Calculated properties

According to harmonic transition-state theory on r²SCAN+rVV10//rev-vdW-DF2, H abstraction from CH₃OH* forming CH₂OH* and H* on Mo(110) functionalized with 2.3 acac per nm² (1.75 nm² cell, acac: acetylacetonate) (remark: the same calculation in rev-vdW-DF2 missed its lab check on clean surfaces' barriers; the layer has a lower arrangement that the search missed; the barrier may be too high, as the path starts above the reactants' lowest state; any barrier to entering the layer is left out) has a log10 γ (reaction probability per gas-phase collision with the surface, no blocking by the layer, 300 °C) of -3.7.

At the harmonic transition-state theory on optB88-vdW//rev-vdW-DF2 level, the reaction HCHO* → CH2* + O* on Ru(0001) precovered with 5.9 Cl per nm² (1.02 nm² cell) (remark: the same calculation in rev-vdW-DF2 missed its lab check on clean surfaces' barriers; any barrier to entering the layer is left out) shows a log10 γ (reaction probability per gas-phase collision with the surface, no blocking by the layer, 300 °C) of -5.1.